Computed values

formula  symmetry  system  method  result
Ti2Ni2GeSi  Pmc21  -  DFT (PBEsol)  mean density of states in a window of roughly ±0.4 eV centred on E_F 0.536 states/eV per atom
SmTl  Pm-3m  (110) surface, 8.2 Å film  SevenNet-l3i5 (machine-learned potential)  specific surface energy 0.52 J m⁻²
KP  P212121  (100) surface, 15.0 Å film  DFT (PBEsol)  electron affinity 2.47 eV
Sc2Ag2Al  Cmmm  (110) slab, 8.4 Å thick  OFR2  E_vac − E_F 3.28 eV